Calculated properties

ωB97X-D3(BJ) run on gaseous Sn(OtBu)2⁻, doublet, anion of: bis(tert-butoxo)tin finished: Hirshfeld partial charge on tin = -0.05 e, least positive Hirshfeld charge on one tert-butoxo ligand = -0.49 e, most positive Hirshfeld charge on one tert-butoxo ligand = -0.46 e, Hirshfeld ρs(Sn) = 0.81, lowest Hirshfeld spin population on one tert-butoxo ligand = 0.09, highest Hirshfeld spin population on one tert-butoxo ligand = 0.10
r2SCAN+rVV10 run on hydroxylated bixbyite In2O3(111) surface bearing 3.4 bridging OH/nm², after 2.3 OH/nm² were substituted by Cl, surface unit cell of 1.78 nm² finished: shift of the vacuum level from the unmodified surface, relative to the potential deep in the slab = 1.30 eV
DFT (r2SCAN) run on N_O defect in a-In-Ga-Zn-O with a cation ratio of In:Ga:Zn = 1:1:4, O site originally coordinated by three Zn at 1.87, 1.92 and 1.93 Å and one In at 2.24 Å (remark: a learned potential made the glass; not checked against measurements, and a related check on crystals missed; a single hole may be bound too weakly; one site in one model) finished: (+/0) level's depth below the conduction band minimum = 0.62 eV, (+/0) level relative to the valence band maximum = 0.54 eV
DFT (r2SCAN) run on ruthenium monosilicide (RuSi) (Pm-3m, #221), freestanding [100]-oriented nanowire, 0.47 nm in diameter,, modeled as a periodic Ru2Si2 cell of 4 atoms finished: N_broken/N_bulk for bonds no longer than 3.03 Å in the ideal cut = 50 %, undercoordinated atom fraction (as cut, before relaxation) = 100 %
LAK on r2SCAN geometries run on amorphous Ga-Zn oxide (Ga:Zn = 1:2), O atom (of those within 4 Å) whose 1s level changes most at an O vacancy (charge 0) (remark: such values missed their lab check; a learned potential made the glass; some sites include a lasting rearrangement of the glass) finished: average absolute ¹⁷O quadrupole coupling constant C_Q for 7 sites = 3.70 MHz, lower end of the range of ¹⁷O C_Q magnitudes across 7 sites = 2.50 MHz, upper end of the range of ¹⁷O C_Q magnitudes across 7 sites = 5.25 MHz, site-to-site variation in the absolute ¹⁷O quadrupole coupling constant C_Q (1σ, 7 sites) = 0.96 MHz
transition-state theory on rev-vdW-DF2//r2SCAN+rVV10 run on Si(110) surface with each topmost Si atom bonded to one H atom, etch step (*Si)(*SiH)2Si(OH) + H2O(g) + NH3(g) → (*Si)(*SiH)Si(OH)2 + *SiH2 + NH3(g) (H2O breaking the Si-Si chain bond, with NH3 as the proton's relay), 1.25 nm² supercell (remark: r2SCAN+rVV10 missed its lab check on barriers) finished: log₁₀ of the surface reaction rate constant k (s⁻¹) from the adsorbed state at 25 °C = -23.6, log₁₀ of the surface reaction rate constant k (s⁻¹) from the adsorbed state at 250 °C = -8.9, log₁₀ of the surface reaction rate constant k (s⁻¹) from the adsorbed state at 600 °C = -1.0
DFT (r2SCAN) run on L12 TiPt3 (Pm-3m), r2SCAN structure finished: vF (Fermi-surface average) = 4.83 ×10⁵ m/s
B2GP-PLYP-D3(BJ)//ωB97X-D3(BJ) run on gas-phase dissociative ionization e⁻ + MoO2Cl(OiPr) → MoO2Cl⁺ + OiPr + 2 e⁻ (remark: not checked against measurements) finished: thermodynamic threshold energy at 0 K = 13.60 eV
HSE06 on r2SCAN geometries run on amorphous InGaZnO4 with a low mass density of 5.53 g cm⁻³, O atom (bonded to 2 In and 1 Ga; to 3 In and 1 Ga without the defect; 2.71 Å from the defect) at an O vacancy holding one H (charge -1; as H on metal; the missing O was bonded to 3 In and 1 Ga; nearest metals Ga at 1.9 Å, In at 2.6 Å, In at 2.7 Å, In at 3.1 Å and Ga at 3.2 Å) (remark: such values missed their lab check; a learned potential made the glass; metals trap two of the electrons, and in HSE06 such forms are almost never as stable as charge +1; includes a lasting rearrangement of the glass) finished: oxygen-17 quadrupolar coupling C_Q = 5.67 MHz
r2SCAN on r2SCAN+rVV10 geometries run on amorphous phase of Na2Si2O5, reaction Si-O + H2O → Si-OH + H-O of one molecule with one Si-O bond, one typical site, d(Si–O) = 1.56 Å, ∠Si–O–X = 112°, 113° and 144° to this bond, attacked Si coordination 4 O, leaving O coordination 1 Si + 3 Na (remark: not checked against measurements; a learned potential made the glass; other bonds change too; the search is unsure in glasses with a metal; includes a lasting rearrangement of the glass) finished: pre-reaction complex (PRC) formation energy from the free gas molecule and the empty glass host = -0.30 eV
HSE06 on r2SCAN geometries run on amorphous 5:1:6 indium-gallium-zinc oxide, O atom (bonded to 2 In and 1 Zn; 2.67 Å from the defect) at an O vacancy holding one H (charge +1; as H on metal; the missing O was bonded to 2 In and 2 Zn; nearest metals Zn at 2.0 Å, In at 2.2 Å, Zn at 2.2 Å, In at 2.3 Å and Ga at 3.7 Å) (remark: such values missed their lab check; a learned potential made the glass) finished: oxygen-17 quadrupolar coupling C_Q = 5.62 MHz
HSE06 on r2SCAN geometries run on amorphous 5:1:3 indium-gallium-zinc oxide, O atom (neighbours Ga at 1.80 Å (which has 3 O), Zn at 1.91 Å (4 O), Zn at 1.96 Å (4 O); 2.73 Å from the defect) at an O vacancy holding one H (charge -1; as H on metal; the missing O was bonded to 2 In, 1 Ga and 1 Zn; nearest metals Ga at 2.0 Å, In at 2.2 Å, In at 2.2 Å, Zn at 2.3 Å and In at 3.4 Å) (remark: such values missed their lab check; a learned potential made the glass; it may ionize in a larger cell; metals trap two of the electrons, and in HSE06 such forms are almost never as stable as charge +1) finished: oxygen-17 quadrupolar coupling C_Q = 5.26 MHz, asymmetry ηQ of the quadrupole coupling tensor = 0.81